Computed values

Task: estimate the DD-PBE0 on HSE06 geometries result for As substituting for Si neighboring Ge substituting for Si in alpha-quartz silica (charge 0, spin 1/2, about C1 symmetry, nucleus: O with 1 Si at 1.63 Å and 1 As at 1.73 Å, 1.73 Å from the atom with the most spin) (remark: this charge is never the stable one).
Answer: ¹⁷O Fermi contact term -23.1 MHz, electron–nuclear dipolar coupling constant T for ¹⁷O (A∥ = A_iso + 2T) -5.27 MHz, oxygen-17 quadrupole coupling constant (QCC) -8.00 MHz and atomic spin population (Voronoi partitioning) 0.025 electrons

Q: What does r²SCAN on HSE06 geometries give for interstitial Hf in monoclinic HfO2 in P21/c (charge -1, spin 1/2, about C1 symmetry, nucleus: O with 4 Hf at 2.10 to 2.26 Å, 3.26 Å from the atom with the most spin) (remark: in a test radical the isotropic part was over 25% off the all-electron value)?
A: The ¹⁷O Fermi contact term is -23.3 MHz and the electron–nuclear dipolar coupling constant T for ¹⁷O (A∥ = A_iso + 2T) is -4.78 MHz.